Calculated properties

| Formula | Space group | Functional | Bulk modulus [GPa] |
|---|---|---|---|
| rhombohedral Ni₇MgS₁₆ | R3̄ | DFT-r2SCAN | 89 |
| AuInBi | R-3m | r2SCAN+rVV10 | 61 |